Computed values

PBE+D3(BJ) predicts that a two-dimensional structure of chromium silicon telluride (CrSiTe3) [R-3] (1L) has a cleavage energy of 0.43 J/m2.